DFT results

At the TASK level, an O vacancy with added 2 H near the interface of SiO2 on 4H-SiC(11-20) (0.6 Å into the amorphous SiO2 from interface 1) (remark: one site in one model; one charge is only metastable; the passivant doesn't stay bonded at the defect; the same calculation in HSE06 missed its lab check) shows a trap energy ET − EV for the 0/-1 transition, with EV of 4H-SiC of 3.85 eV and a trap energy ET − EV for the 0/-2 transition, with EV of 4H-SiC of 3.46 eV.
At the HISS level, a near-interface carbon interstitial in Al2O3/4H-SiC(0001) (4.0 Å into the amorphous Al2O3 from interface 2, the C face, (000-1), of 4H-SiC against Al2O3, bonded to 1 Al + 2 O at charge +2, bonded to 5 Al at charge -4) (remark: one site in one model; includes a wider rearrangement of the stack; not converged with the cell's size; the same calculation in HSE06 missed its lab check) shows a trap energy ET − EV for the +2/0 transition, with EV of 4H-SiC of 1.18 eV.